Calculated properties

Formula & Symmetry & Case & Functional & Remark & Ionisation energy [eV] \\
\hline
BiLuO$_{4}$ & P2/c & (001) surface plane, 5.4 Å thin film & hybrid DFT (HSE06) & - & 8.35 \\
AlInN$_{2}$ & Pna2$_{1}$ & (010) surface plane, 10.0 Å thin film & HSEsol & - & 6.22 \\
Mn$_{3}$NaO$_{6}$ & C2/m & (010) surface plane, 12.6 Å thin film & DFT (r2SCAN) & - & 4.23 \\
V$_{2}$Mg$_{3}$O$_{8}$ & R$\bar{3}$m & (0001) surface plane, 9.1 Å thin film & DFT (r2SCAN) & - & 7.28 \\
AlGa$_{2}$InO$_{6}$ & C2/c & (100) surface plane, 9.3 Å thin film & DFT (PBEsol) & - & 7.28 \\
Y4N2S2Se & C2/m & (010) surface, 5.7 Å film & hybrid DFT (HSE06) & - & 4.56 \\
CdTlSb & Pnma & (010) surface plane, 9.9 Å thin film & vdW-DF-C09 & - & 4.06 \\
USbAsO6 & Cm & sheet, 1 layer & HSE06+D3(BJ) & doubtful & 6.97 \\
Hf$_{2}$CN$_{4}$ & P$\bar{3}$m1 & (10$\bar{1}$1) surface plane, 11.3 Å thin film & r2SCAN+D3(BJ)-ATM & - & 5.73 \\
CaZnO2 & Pnma & (001) surface, 16.0 Å film & TM & - & 5.92 \\
Hg$_{3}$BeS$_{4}$ & I$\bar{4}$2m & (100) surface plane, 14.0 Å thin film & hybrid DFT (HSE06) & - & 6.95 \\
PbAgAsS$_{3}$ & P2$_{1}$/c & (001) surface plane, 3.6 Å thin film & hybrid DFT (HSE06) & - & 5.66 \\